First-principles data

According to r2SCAN, the (001) surface of ScTiO (P4/nmm, no. 129) has an adsorption energy of whole NH3 in r2SCAN of -0.69 eV.
At the r2SCAN level, the (001) surface of Nd4Ni3Ga (Pmm2, no. 25) shows an adsorption energy of whole NH3 in r2SCAN of -0.71 eV.
At the r2SCAN level, the (110) surface of Zr2MoIn (P4/mmm) shows an adsorption energy of whole NH3 in r2SCAN of -1.09 eV.
At the r2SCAN level, the (110) surface of BaCaBi3 (Pnna) shows an adsorption energy of whole NH3 in r2SCAN of -0.86 eV.
According to r2SCAN, the (101) surface of ScCoSn (Pnma, no. 62) has an adsorption energy of whole NH3 in r2SCAN of -1.16 eV.
At the r2SCAN level, the (20-1) surface of Eu11Zn6Sb12 (C2/m, no. 12) shows an adsorption energy of whole NH3 in r2SCAN of -0.84 eV.
According to r2SCAN, the (103) surface of Mn2FeAl3 (P4/mmm, no. 123) has an adsorption energy of whole NH3 in r2SCAN of -0.61 eV.
At the r2SCAN level, the (121) surface of La3Mg4Sn4 (Immm, no. 71) shows an adsorption energy of whole NH3 in r2SCAN of -0.99 eV.
According to r2SCAN, the (0001) surface of Ta2GaC MAX phase has an adsorption energy of whole NH3 in r2SCAN of -1.03 eV.
At the r2SCAN level, the (001) surface of Ti4NbN5 (I4/m, no. 87) shows an adsorption energy of whole NH3 in r2SCAN of -0.83 eV.